First-principles data

- t-tellurium, substitutional I impurity: hybrid DFT (HSE06) distance from the I atom to its nearest neighbour, Te (charge +1) 3.03 Å, displacement of the I atom from the lattice site (charge +1) 0.36 Å, distance from the I atom to its nearest neighbour, Te (charge 0) 2.88 Å, displacement of the I atom from the lattice site (charge 0) 0.34 Å